First-principles data

InAlB2P4 [Pmm2] was studied in HSE06, where its lowest optical-branch frequency at the BZ center (negative for an imaginary mode) equals 95.33 1/cm.
KInO2 [#194] (under biaxial strain of +1% in the (11-20) plane) was studied in MACE-MPA-0 (machine-learned potential), where its lowest optical-branch frequency at the BZ center (negative for an imaginary mode) equals 45.61 1/cm.
Within r2SCAN, CsCl-type NiMn (uniaxially strained by -0.8% along [110]) is found to have a lowest optical-branch frequency at the BZ center (negative for an imaginary mode) of 259.5 1/cm.
Within SevenNet-l3i5 (machine-learned potential), Li2SrPbP2 [P-3m1] is found to have a lowest optical-branch frequency at the BZ center (negative for an imaginary mode) of 61.03 1/cm.
Within HSE06, LaPtSb [#156] is found to have a lowest optical-branch frequency at the BZ center (negative for an imaginary mode) of 35.95 1/cm.
Within SevenNet-0 (machine-learned potential), SrPbF6 [#225] is found to have a lowest optical-branch frequency at the BZ center (negative for an imaginary mode) of 23.38 1/cm.
Rb4HClBr2 [#10] (uniaxially strained by -2% along [001]) was studied in HSE06, where its lowest optical-branch frequency at the BZ center (negative for an imaginary mode) equals 35.43 1/cm.
Within CHGNet 0.3.0+D3(BJ) (machine-learned potential), 2H-SnS2 [P-3m1] (-0.8% biaxial strain in the (10-10) plane) is found to have a lowest optical-branch frequency at the BZ center (negative for an imaginary mode) of 140.5 1/cm.